Simulation summary

| compound | symmetry | system | functional | remark | result |
|---|---|---|---|---|---|
| Hf2TiGe2 | P4/mbm | neutral C interstitial, 30-atom cell | r2SCAN+SOC | - | density of states within about 0.4 eV of the Fermi level 0.583 states/eV per atom |
| B4PAsSb2 | Pmm2 | N substituting for As, 1 in 8 | mTASK | - | calculated widest gap near the Fermi level 0.396 eV; calculated gap between filled and empty levels 0.396 eV |
| (100) NbTa2Ge2 surface | No. 127 | t_film = 10.2 Å | DFT-LDA | doubtful: it includes the strain energy of another functional's geometry | surface energy 2.47 J/m2 |
| CaCu2O3 | Pmmn | - | HISS | - | density of states within about 0.4 eV of the Fermi level 0.180 states/eV per atom |
| RaCd2As2 | P-3m1 | - | GGA-PBEsol | - | formation energy -0.57 eV/atom |
| (11-20) GdKS2 surface | No. 166 | t_film = 6.1 Å | GGA-PBEsol | - | surface energy 0.81 J/m2 |
| Ga4Nb2Ti | No. 139 | W substitutional on Ti, 1 in every 4 substituted | HSE | - | density of states within about 0.4 eV of the Fermi level 0.349 states/eV per atom |
| Al2In3P4As | No. 5 | - | PET-OMAD-S (machine-learned potential) | - | volume 23.7 Å³/atom |